## O-covered Al(110) at a coverage of 2.2 O atoms/nm², starting from the clean surface, reaction O(g) → O(surface), 0.90 nm² slab cell
r2SCAN+rVV10 results
remark: this method missed its lab check
average reaction energy from zero to this coverage: -7.19 eV

## rearranged hydroxylated hexagonal La2O3(0001) surface with OH groups, after substitution of Cl for 10.0 OH per nm², reaction OH(surface) + HCl(g) → Cl(surface) + H2O(g), 1.20 nm² slab cell
RPBE//r2SCAN+rVV10 results
remark: not checked against measurements; a rebuilt layer, which a real surface needn't reach
average reaction energy from zero to this coverage: -0.80 eV
mean ΔE_rxn from 7.5 nm⁻² up to this coverage: -1.31 eV

## initially clean a-InGaZnO4 with substitutional S_O at an areal density of 6.0 nm⁻², reaction O(surface) + 1/2 S2(g) → S(surface) + 1/2 O2(g), 1.16 nm² slab cell
r2SCAN+rVV10 results
remark: not checked against measurements; a rebuilt layer, which a real surface needn't reach; one patch of a glass that a learned potential made
average reaction energy from zero to this coverage: 0.61 eV

## wurtzite ZnO(10-10) with 4.5 H/nm² adsorbed on the bare surface, reaction 1/2 H2(g) → H(surface), 1.34 nm² slab cell
r2SCAN+rVV10 results
remark: not checked against measurements
average reaction energy from zero to this coverage: -0.21 eV
mean ΔE_rxn from 1.5 nm⁻² up to this coverage: -0.17 eV

## initially bare Si0.5Ge0.5(100), with buckled dimers (p(2×2)), after adsorbing 8.2 F per nm², reaction 1/2 F2(g) → F(surface), 1.23 nm² cell
(RPA+rSE)@PBEsol//r2SCAN+rVV10 results
remark: r2SCAN+rVV10 missed its lab check on metals; a rebuilt layer, which a real surface needn't reach; one random arrangement of the alloy
average reaction energy from zero to this coverage: -4.44 eV

## Cl-covered Ni(111) at a coverage of 4.8 Cl atoms/nm², starting from the clean surface, reaction Cl(g) → Cl(surface), 0.62 nm² slab cell
RPBE//r2SCAN+rVV10 results
remark: r2SCAN+rVV10 missed its lab check; its electronic state is in doubt
average reaction energy from zero to this coverage: -2.99 eV

## F-covered Mo(100) at a coverage of 2.5 F atoms/nm², starting from the clean surface, reaction HF(g) → F(surface) + 1/2 H2(g), 0.79 nm² slab cell
rev-vdW-DF2//r2SCAN+rVV10 results
remark: r2SCAN+rVV10 missed its lab check; a rebuilt layer, which a real surface needn't reach; r2SCAN+rVV10's magnetism here may be an artefact
average reaction energy from zero to this coverage: -1.58 eV

## O-covered Cu(110) at a coverage of 1.4 O atoms/nm², starting from the clean surface, reaction H2O(g) → O(surface) + H2(g), 0.72 nm² slab cell
r2SCAN+rVV10 results
remark: this method missed its lab check
average reaction energy from zero to this coverage: 0.64 eV

## initially bare Pt(111), after adsorbing 30.0 O per nm², reaction H2O(g) → O(surface) + H2(g), 0.80 nm² cell
rev-vdW-DF2//r2SCAN+rVV10 results
remark: r2SCAN+rVV10 missed its lab check; a rebuilt layer, which a real surface needn't reach; r2SCAN+rVV10's magnetism here may be an artefact
average reaction energy from zero to this coverage: 1.57 eV

## initially bare β-Si3N4(10-10), after adsorbing 1.5 HF per nm², reaction HF(g) → HF(surface, split or whole), 1.32 nm² cell
rev-vdW-DF2//r2SCAN+rVV10 results
remark: not checked against measurements; a rebuilt layer, which a real surface needn't reach
average reaction energy from zero to this coverage: -4.54 eV
mean ΔE_rxn from 0.8 nm⁻² up to this coverage: -4.64 eV

## initially bare amorphous HfO2 surface after substitution of 2 F for each of 0.8 O atoms per nm², reaction O(surface) + F2(g) → 2 F(surface) + 1/2 O2(g), 1.20 nm² slab cell
HSE06//r2SCAN+rVV10 results
remark: not checked against measurements; one patch of a glass that a learned potential made
average reaction energy from zero to this coverage: -6.05 eV

## initially bare NiAl(110), after adsorbing 26.0 H per nm², reaction H(g) → H(surface), 0.92 nm² cell
r2SCAN+rVV10 results
remark: this method missed its lab check; a rebuilt layer, which a real surface needn't reach
average reaction energy from zero to this coverage: -2.38 eV

## clean AlN(10-10) surface after uptake of 6.5 H atoms/nm², reaction 1/2 H2(g) → H(surface), 0.93 nm² slab cell
HSE06//r2SCAN+rVV10 results
remark: not checked against measurements
average reaction energy from zero to this coverage: -0.88 eV
mean ΔE_rxn from 4.3 nm⁻² up to this coverage: -0.75 eV

## rearranged F-containing amorphous SiO2 after adsorption of 5.5 HF/nm², reaction HF(g) → HF(surface, split or whole), 1.45 nm² slab cell
rev-vdW-DF2//r2SCAN+rVV10 results
remark: not checked against measurements; a rebuilt layer, which a real surface needn't reach; one patch of a glass that a learned potential made
average reaction energy from zero to this coverage: -0.70 eV
mean ΔE_rxn from 4.1 nm⁻² up to this coverage: -0.78 eV

## 1L-MoS2 after adsorption of 5.7 F/nm², reaction HF(g) → F(surface) + 1/2 H2(g), 1.40 nm² slab cell
r2SCAN+rVV10 results
remark: not checked against measurements; a rebuilt layer, which a real surface needn't reach; its electronic state is in doubt
average reaction energy from zero to this coverage: 0.91 eV

## originally adsorbate-free diamond(100) with rows of non-buckled dimers in 2×1 order, with 4.0 O nm⁻² added by adsorption, reaction O(g) → O(surface), 1.01 nm² slab cell
HSE06//r2SCAN+rVV10 results
remark: r2SCAN+rVV10 missed its lab check on metals; a rebuilt layer, which a real surface needn't reach; r2SCAN+rVV10's magnetism here may be an artefact
average reaction energy from zero to this coverage: -5.54 eV

## initially bare RuAl(110), after adsorbing 8.0 N per nm², reaction N(g) → N(surface), 1.00 nm² cell
RPBE//r2SCAN+rVV10 results
remark: r2SCAN+rVV10 missed its lab check; r2SCAN+rVV10's magnetism here may be an artefact; this coverage is unstable against its neighbours, or a lower structure was missed
average reaction energy from zero to this coverage: -4.95 eV

## fluorinated ZrO2(-111) (monoclinic, rearranged, with F) following O → 2 F substitution at 4.5 sites/nm², reaction O(surface) + 2 HF(g) → 2 F(surface) + H2O(g), 1.33 nm² slab cell
rev-vdW-DF2//r2SCAN+rVV10 results
remark: not checked against measurements; a rebuilt layer, which a real surface needn't reach
average reaction energy from zero to this coverage: -1.11 eV
mean ΔE_rxn from 3.0 nm⁻² up to this coverage: -1.08 eV

## initially bare Ru(0001), after adsorbing 7.9 Cl per nm², reaction HCl(g) → Cl(surface) + 1/2 H2(g), 0.76 nm² cell
RPBE//r2SCAN+rVV10 results
remark: r2SCAN+rVV10 missed its lab check
average reaction energy from zero to this coverage: -0.76 eV

## hydroxylated anatase TiO2(001), with 4.7 terminal OH per nm², after replacing 0.8 OH per nm² by Cl, reaction OH(surface) + HCl(g) → Cl(surface) + H2O(g), 1.28 nm² cell
r2SCAN+rVV10 results
remark: not checked against measurements; a rebuilt layer, which a real surface needn't reach
average reaction energy from zero to this coverage: -0.08 eV

## rearranged OH-terminated amorphous Al2O3 with 5.4 OH/nm² replaced by F, reaction OH(surface) + 1/2 F2(g) → F(surface) + 1/2 O2(g) + 1/2 H2(g), 1.11 nm² slab cell
HSE06//r2SCAN+rVV10 results
remark: not checked against measurements; a rebuilt layer, which a real surface needn't reach; one patch of a glass that a learned potential made
average reaction energy from zero to this coverage: -0.75 eV

## clean (2×2) adatom-reconstructed Si(111) surface, with rest atoms, after uptake of 10.4 H atoms/nm², reaction 1/2 H2(g) → H(surface), 1.53 nm² slab cell
HSE06//r2SCAN+rVV10 results
remark: r2SCAN+rVV10 missed its lab check on metals; a rebuilt layer, which a real surface needn't reach
average reaction energy from zero to this coverage: -0.82 eV
mean ΔE_rxn from 7.8 nm⁻² up to this coverage: -0.34 eV

## rearranged form of fluorinated β-Ga2O3(010), with terminal F and bridging F, after replacing 2.2 O per nm² by 2 F each, reaction O(surface) + 2 HF(g) → 2 F(surface) + H2O(g), 1.37 nm² slab cell
rev-vdW-DF2//r2SCAN+rVV10 results
remark: not checked against measurements; a rebuilt layer, which a real surface needn't reach
average reaction energy from zero to this coverage: -0.79 eV
mean ΔE_rxn from 1.5 nm⁻² up to this coverage: -0.81 eV

## fluorinated bixbyite In2O3(111), with 3.4 bridging F per nm², after replacing 1.1 O per nm² by 2 F each, reaction O(surface) + 2 HF(g) → 2 F(surface) + H2O(g), 1.78 nm² cell
rev-vdW-DF2//r2SCAN+rVV10 results
remark: not checked against measurements
average reaction energy from zero to this coverage: -1.16 eV
mean ΔE_rxn from 0.6 nm⁻² up to this coverage: -1.03 eV

## clean InP(110) surface after uptake of 16.3 F atoms/nm², reaction HF(g) → F(surface) + 1/2 H2(g), 1.47 nm² slab cell
RPBE//r2SCAN+rVV10 results
remark: r2SCAN+rVV10 missed its lab check on metals; a rebuilt layer, which a real surface needn't reach
average reaction energy from zero to this coverage: -0.34 eV

## hydroxylated MgO(111), with 13.1 bridging OH per nm², after replacing 13.1 OH per nm² by Cl, reaction OH(surface) + HCl(g) → Cl(surface) + H2O(g), 0.92 nm² cell
RPBE//r2SCAN+rVV10 results
remark: not checked against measurements; a rebuilt layer, which a real surface needn't reach
average reaction energy from zero to this coverage: 0.14 eV
mean ΔE_rxn from 9.8 nm⁻² up to this coverage: -0.07 eV

## initially bare TiN(100) after substitution of 2.8 N/nm² by O, reaction N(surface) + H2O(g) + 1/2 H2(g) → O(surface) + NH3(g), 0.71 nm² slab cell
RPBE//r2SCAN+rVV10 results
remark: not checked against measurements
average reaction energy from zero to this coverage: -0.47 eV
mean ΔE_rxn from 1.4 nm⁻² up to this coverage: -0.40 eV

## clean GaAs(110) surface after uptake of 1.5 Cl atoms/nm², reaction Cl(g) → Cl(surface), 1.35 nm² slab cell
HSE06//r2SCAN+rVV10 results
remark: r2SCAN+rVV10 missed its lab check on metals
average reaction energy from zero to this coverage: -2.78 eV

## Cl-covered Ir(111) at a coverage of 5.2 Cl atoms/nm², starting from the clean surface, reaction HCl(g) → Cl(surface) + 1/2 H2(g), 0.76 nm² slab cell
r2SCAN+rVV10 results
remark: this method missed its lab check
average reaction energy from zero to this coverage: -1.00 eV

## initially bare CoSi2(111), ending in a Si-Co-Si trilayer, after adsorbing 12.8 F per nm², reaction 1/2 F2(g) → F(surface), 1.10 nm² cell
rev-vdW-DF2//r2SCAN+rVV10 results
remark: not checked against measurements; a rebuilt layer, which a real surface needn't reach
average reaction energy from zero to this coverage: -4.01 eV
mean ΔE_rxn from 8.2 nm⁻² up to this coverage: -3.83 eV

## Cl-covered Pd(110) at a coverage of 18.7 Cl atoms/nm², starting from the clean surface, reaction Cl(g) → Cl(surface), 0.86 nm² slab cell
r2SCAN+rVV10 results
remark: this method missed its lab check; a rebuilt layer, which a real surface needn't reach; its electronic state is in doubt; r2SCAN+rVV10's magnetism here may be an artefact
average reaction energy from zero to this coverage: -2.66 eV

## H-covered W(110) at a coverage of 7.1 H atoms/nm², starting from the clean surface, reaction 1/2 H2(g) → H(surface), 0.85 nm² slab cell
RPBE//r2SCAN+rVV10 results
remark: r2SCAN+rVV10 missed its lab check
average reaction energy from zero to this coverage: -0.60 eV
mean ΔE_rxn from 4.7 nm⁻² up to this coverage: -0.59 eV